Calculated properties

- LiLuPdSi in F4̄3m: r²SCAN mean Bader basin volume (Li) 3.3 Å³, mean Bader basin volume (Lu) 14.6 Å³, mean Bader basin volume (Pd) 22.4 Å³, mean Bader basin volume (Si) 23.1 Å³
- HoNiSb₂ in P4/nmm: r²SCAN mean Bader basin volume (Ho) 16.7 Å³, mean Bader basin volume (Ni) 14.3 Å³, mean Bader basin volume (Sb) 28.2 Å³
- Tb3Cu3Sb4 in I-43d: r²SCAN mean Bader basin volume (Tb) 17.5 Å³, mean Bader basin volume (Cu) 15.8 Å³, mean Bader basin volume (Sb) 29.7 Å³
- Ag4Au5Al in P4/mmm: r²SCAN mean Bader basin volume (Ag) 16.0 Å³, mean Bader basin volume (Au) 20.3 Å³, mean Bader basin volume (Al) 5.9 Å³
- ScHf₃Co₄ in Pmmm: r²SCAN mean Bader basin volume (Sc) 10.6 Å³, mean Bader basin volume (Hf) 14.1 Å³, mean Bader basin volume (Co) 18.4 Å³
- C14 Ti₂Ni₃Si: r²SCAN mean Bader basin volume (Ti) 10.2 Å³, mean Bader basin volume (Ni) 13.3 Å³, mean Bader basin volume (Si) 13.8 Å³
- BaAg2SiTeS3 in P1: r2SCAN+rVV10 mean Bader basin volume (Ag) 21.4 Å³, mean Bader basin volume (Ba) 26.8 Å³, mean Bader basin volume (Si) 7.5 Å³, mean Bader basin volume (Te) 36.5 Å³, mean Bader basin volume (S) 28.2 Å³
- Ba2Ag4Sb3As in P-4m2: r2SCAN+rVV10 mean Bader basin volume (Ba) 27.3 Å³, mean Bader basin volume (Ag) 22.0 Å³, mean Bader basin volume (Sb) 30.2 Å³, mean Bader basin volume (As) 25.7 Å³
- CoPd₂Se₄ in C2/m: r²SCAN mean Bader basin volume (Co) 10.7 Å³, mean Bader basin volume (Pd) 16.0 Å³, mean Bader basin volume (Se) 21.4 Å³
- CoV₃S₆ in P6₃22: r²SCAN mean Bader basin volume (Co) 10.0 Å³, mean Bader basin volume (V) 9.1 Å³, mean Bader basin volume (S) 19.9 Å³
- TcHICl₆ in P1: r2SCAN+rVV10 mean Bader basin volume (Tc) 12.5 Å³, mean Bader basin volume (H) 2.6 Å³, mean Bader basin volume (I) 44.6 Å³, mean Bader basin volume (Cl) 28.3 Å³
- C12H9Br2O4P in Pc: r2SCAN+rVV10 mean Bader basin volume (C) 10.8 Å³, mean Bader basin volume (H) 5.9 Å³, mean Bader basin volume (P) 2.9 Å³, mean Bader basin volume (O) 16.2 Å³, mean Bader basin volume (Br) 36.5 Å³
- Ba₂NiAgN in P4/mmm: r²SCAN mean Bader basin volume (Ba) 26.6 Å³, mean Bader basin volume (Ni) 19.8 Å³, mean Bader basin volume (Ag) 32.3 Å³, mean Bader basin volume (N) 14.6 Å³
- Ca₃Au₇Ga₄ in C2/m: r²SCAN mean Bader basin volume (Ca) 13.6 Å³, mean Bader basin volume (Au) 24.8 Å³, mean Bader basin volume (Ga) 16.0 Å³
- Hf2TiPt4Sb4 in I-42m: r²SCAN mean Bader basin volume (Hf) 14.1 Å³, mean Bader basin volume (Ti) 10.8 Å³, mean Bader basin volume (Pt) 26.1 Å³, mean Bader basin volume (Sb) 25.7 Å³
- InPa₂Se₆ in C2/m: r2SCAN+rVV10 mean Bader basin volume (In) 17.1 Å³, mean Bader basin volume (Pa) 20.0 Å³, mean Bader basin volume (Se) 28.2 Å³
- AuSbO₄ in C2/c: r²SCAN mean Bader basin volume (Au) 18.8 Å³, mean Bader basin volume (Sb) 10.4 Å³, mean Bader basin volume (O) 15.6 Å³
- Hf2Te3Se in P-3m1: r2SCAN+rVV10 mean Bader basin volume (Hf) 14.4 Å³, mean Bader basin volume (Te) 38.8 Å³, mean Bader basin volume (Se) 32.7 Å³
- tetragonal AgGaS₂: r²SCAN mean Bader basin volume (Ag) 21.8 Å³, mean Bader basin volume (Ga) 12.5 Å³, mean Bader basin volume (S) 25.9 Å³
- Tl2Ni(H2P2O7)2·2H2O in P-1: r2SCAN+U+rVV10 mean Bader basin volume (Tl) 29.1 Å³, mean Bader basin volume (Ni) 8.7 Å³, mean Bader basin volume (H) 1.4 Å³, mean Bader basin volume (P) 2.9 Å³, mean Bader basin volume (O) 16.0 Å³
- K₂VS₂F in P3̄m1: r²SCAN mean Bader basin volume (K) 19.5 Å³, mean Bader basin volume (V) 10.2 Å³, mean Bader basin volume (S) 26.9 Å³, mean Bader basin volume (F) 17.7 Å³
- Cu₅Si₂Te₇ in C2: r2SCAN+rVV10 mean Bader basin volume (Cu) 16.5 Å³, mean Bader basin volume (Si) 17.6 Å³, mean Bader basin volume (Te) 33.9 Å³
- Rb₂NaGdF₆ in Fm3̄m: r²SCAN mean Bader basin volume (Rb) 26.3 Å³, mean Bader basin volume (Na) 7.6 Å³, mean Bader basin volume (Gd) 14.2 Å³, mean Bader basin volume (F) 17.0 Å³
- K₃AlSb₂ in Ibam: r2SCAN+rVV10 mean Bader basin volume (K) 26.1 Å³, mean Bader basin volume (Al) 11.5 Å³, mean Bader basin volume (Sb) 64.6 Å³